Compound  Symmetry  System  observed  Theory  Result
AgNb8  No. 139  -  -  PBEsol  D(E) averaged from about 0.2 eV below to about 0.2 eV above EF 0.954 states/eV per atom
AlZnRhIr  No. 216  -  -  LDA  D(E) averaged from about 0.2 eV below to about 0.2 eV above EF 0.246 states/eV per atom; ⟨vF⟩ 9.246 10⁵ m/s; modulus of rigidity (Hill average) 116.0 GPa; Young's modulus E in the Hill approximation 298.7 GPa; second-order elastic constant C11 363.0 GPa; second-order elastic constant C12 169.4 GPa
Sc2S  P63mc  -  -  PBEsol  D(E) averaged from about 0.2 eV below to about 0.2 eV above EF 0.906 states/eV per atom
HfSeH2  No. 31  -  -  PBEsol  D(E) averaged from about 0.2 eV below to about 0.2 eV above EF 0.009 states/eV per atom; modulus of rigidity (Hill average) 79.14 GPa; Young's modulus E in the Hill approximation 192.1 GPa; Poisson's ratio (Voigt–Reuss–Hill average) 0.214; vL (polycrystal) 4.833 km s⁻¹; transverse elastic wave velocity in the polycrystal 2.917 km s⁻¹
BaPdCuGa  R3m  -1.5% biaxial strain in the (0001) plane  -  r2SCAN+SOC  D(E) averaged from about 0.2 eV below to about 0.2 eV above EF 0.592 states/eV per atom; ⟨vF⟩ 5.410 10⁵ m/s; average in-plane normal stress (+ tensile, − compressive) -2.277 GPa
AlPtRhMn  No. 216  -  -  LDA  D(E) averaged from about 0.2 eV below to about 0.2 eV above EF 0.522 states/eV per atom; ⟨vF⟩ 4.199 10⁵ m/s; spin polarisation in the vicinity of the Fermi level -23.40 %; largest local spin magnetic moment μ_spin 3.670 μ_B
MoB2  Pmmn  -  MoB2 (phase not stated): Young's modulus 569 GPa  r2SCAN  D(E) averaged from about 0.2 eV below to about 0.2 eV above EF 0.188 states/eV per atom; modulus of rigidity (Hill average) 221.1 GPa; Young's modulus E in the Hill approximation 530.3 GPa; Poisson's ratio (Voigt–Reuss–Hill average) 0.199; vL (polycrystal) 9.288 km s⁻¹; transverse elastic wave velocity in the polycrystal 5.694 km s⁻¹
NiMg  No. 123  -  -  HSE06  D(E) averaged from about 0.2 eV below to about 0.2 eV above EF 0.294 states/eV per atom; ⟨vF⟩ 8.048 10⁵ m/s
ordered Hf0.5Zr1.5CAs  No. 156  -  -  HSE06  D(E) averaged from about 0.2 eV below to about 0.2 eV above EF 0.396 states/eV per atom
Al2ZnLaSi  No. 107  -  -  HSE06  D(E) averaged from about 0.2 eV below to about 0.2 eV above EF 0.430 states/eV per atom
Sc2GeTe  R3m  -  -  HSE06  D(E) averaged from about 0.2 eV below to about 0.2 eV above EF 0.119 states/eV per atom
ZrWSe2Te2  P3m1  -  -  rSCAN  D(E) averaged from about 0.2 eV below to about 0.2 eV above EF 0.303 states/eV per atom